{"compound": "TaWMoSi6", "space_group": "I4mm", "system": "(110) surface, 4.5 Å film", "method": "r2SCAN+SOC", "remark": "doubtful: it includes the strain energy of another functional's geometry", "specific surface energy [J/m²]": 2.23}
{"compound": "VGaO3", "space_group": "P63/mmc", "system": "(10-10) surface, 8.2 Å film", "method": "HSE06", "E_vac − E_VBM [eV]": 6.17}
{"compound": "ZnIn5Te8", "space_group": "C2", "system": "neutral Zn interstitial, 28-atom cell, from the pure elements", "method": "PBEsol", "remark": "doubtful: a reported test of magnetic order or of stability may not show what is said of it", "ΔE_f [eV]": 0.52}
{"compound": "ZrTa3C4", "space_group": "I4/mmm", "system": "neutral V_Ta defect (site 1 of 2), 40-atom supercell, referenced to the pure elements", "method": "PET-MAD-S 1.6 (machine-learned potential)", "ΔE_f [eV]": 4.91}
{"compound": "Sc3NiCu2", "space_group": "Cmmm", "system": "(010)-oriented surface, 20.2 Å slab", "method": "r²SCAN", "specific surface energy [J/m²]": 1.40}
{"compound": "Tl2HgSnTe4", "space_group": "I-42m", "system": "(100)-oriented surface, 16.8 Å slab", "method": "mBEEF", "electron affinity (EA) [eV]": 4.75}
{"compound": "AuCu2Zn", "space_group": "Pmm2", "system": "(110) surface, 10.8 Å film", "method": "r2SCAN+SOC", "specific surface energy [J/m²]": 1.18}
{"compound": "NiS2", "system": "sheet", "method": "r2SCAN+rVV10", "computed largest E_g near the Fermi energy [eV]": 1.115, "computed energy gap between occupied and unoccupied states [eV]": 1.115}
{"compound": "NbNi7", "space_group": "P-6m2", "system": "neutral V_Ni defect (site 1 of 3), in the niobium-rich limit, using a cell of 24 atoms", "method": "r²SCAN", "ΔE_f [eV]": 1.65}
{"compound": "Ba3SrBi4O10", "space_group": "Pmc21", "method": "r²SCAN", "hole effective mass m_h* harmonically averaged over directions [m₀]": 1.658, "alloy formation enthalpy from the Pnma parent compounds Sr2Bi2O5 and Ba2Bi2O5 [meV atom⁻¹]": 4.144}
{"compound": "Cs6AlSb3", "space_group": "P21/m", "system": "(010)-oriented surface, 6.4 Å slab", "method": "HSE06", "computed energy gap [eV]": 0.60}
{"compound": "La3Au2Ag3", "space_group": "P-62m", "system": "(10-10)-oriented surface, 19.3 Å slab", "method": "r²SCAN", "computed energy gap [eV]": 0.00}
{"compound": "Ag2Cu7Al3", "space_group": "Imm2", "system": "(010) surface, 11.1 Å film", "method": "PBEsol", "specific surface energy [J/m²]": 1.88}
{"compound": "ordered In0.5Al0.5P", "space_group": "Cm", "method": "r2SCAN+rVV10", "E_f [eV per atom]": -0.53}
{"compound": "SnGeSi10", "space_group": "P3m1", "system": "neutral Ge vacancy, 48-atom cell, from the pure elements", "method": "WC", "remark": "doubtful: it includes the strain energy of another functional's geometry", "ΔE_f [eV]": 3.04}
{"compound": "AgZnPS3O", "space_group": "P1", "method": "LMBJ", "remark": "doubtful", "hole effective mass m_h* harmonically averaged over directions [m₀]": 1.587}
{"compound": "In5Ga2Sb7", "space_group": "I-4m2", "system": "Bi_Sb defect (site 3 of 4), 1 out of 14", "method": "r²SCAN", "cell length a [angstrom]": 4.556, "lattice parameter c [angstrom]": 45.30, "average bond length at the dopant site (4 nearest neighbors) [angstrom]": 2.880, "per-atom volume change ΔV/V_0 [%]": 0.665}
{"compound": "WMoS3Te", "space_group": "Cm", "system": "sheet, 2 layers", "method": "LDA", "remark": "doubtful", "E_vac − E_VBM [eV]": 6.05}
{"compound": "NiFe", "space_group": "P4/nmm", "system": "(100) surface, 7.3 Å film", "method": "LDA", "N(E) within ~0.2 eV of E_F [states/eV per atom]": 1.317, "spin polarization ratio near the Fermi energy [%]": -47.37, "maximum local spin moment [μB]": 2.727}
{"compound": "CuZnP2O7", "space_group": "C2", "system": "N_O defect (site 1 of 4), 1 out of 28", "method": "HSEsol", "remark": "doubtful", "computed largest E_g near the Fermi energy [eV]": 1.941}
{"compound": "FrAuSe", "space_group": "Cmcm", "system": "(100) surface, 14.6 Å film", "method": "sX-LDA", "E_vac − E_VBM [eV]": 4.70}
{"compound": "Ag3Au5Ga6", "space_group": "Amm2", "method": "PBEsol", "N(E) within ~0.4 eV of E_F [states/eV per atom]": 0.361}
{"compound": "LaYCu2O2Te2", "space_group": "P4mm", "system": "neutral La vacancy, 32-atom cell, from the pure elements", "method": "HSE06", "remark": "doubtful: it includes the strain energy of another functional's geometry", "ΔE_f [eV]": 8.01}
{"compound": "AgAuCl4", "system": "Hg_Ag defect in a sheet, 1 out of 6", "method": "WC", "computed largest E_g near the Fermi energy [eV]": 0.699, "computed energy gap between occupied and unoccupied states [eV]": 0.000}
{"compound": "NaLiRaSnSe4", "space_group": "I-4", "method": "r²SCAN", "E_f [eV per atom]": -1.34}
{"compound": "Ni3PdB2", "space_group": "Pm", "method": "BEEF-vdW", "N(E) within ~0.4 eV of E_F [states/eV per atom]": 0.509}
{"compound": "Na4RuH6", "space_group": "R-3c", "system": "Rh_Ru defect, 1 out of 4", "method": "r²SCAN", "substitution energy E_sub [eV]": 0.66}
{"compound": "Ti2AlO", "space_group": "P63/mmc", "system": "neutral V_Ti defect, 32-atom supercell", "method": "WC", "N(E) within ~0.4 eV of E_F [states/eV per atom]": 0.605}
{"compound": "Ag3NbSe2Te2", "space_group": "Cmm2", "method": "HSE06", "computed largest E_g near the Fermi energy [eV]": 1.732, "computed energy gap between occupied and unoccupied states [eV]": 1.732}
{"compound": "Ta4Nb", "space_group": "I4/m", "system": "neutral Nb vacancy, 25-atom cell", "method": "HSE06", "N(E) within ~0.4 eV of E_F [states/eV per atom]": 1.012}
{"compound": "Y2Ni2AlGa3", "space_group": "Cm", "method": "r²SCAN", "N(E) within ~0.4 eV of E_F [states/eV per atom]": 0.392, "arithmetic mean of the Voigt and Reuss shear moduli [GPa]": 57.70, "modulus of elasticity (Hill average) [GPa]": 145.0, "alloy formation enthalpy from the Cmcm parent compounds YNiGa2 and YNiAl2 [meV atom⁻¹]": -1.111, "ν (Hill average)": 0.256, "speed of sound (longitudinal, polycrystalline) [km/s]": 5.253}
{"compound": "Tl2CdGeSe4", "space_group": "I-42m", "system": "(001)-oriented surface, 6.7 Å slab", "method": "r2SCAN+rVV10+SOC", "specific surface energy [J/m²]": 0.87}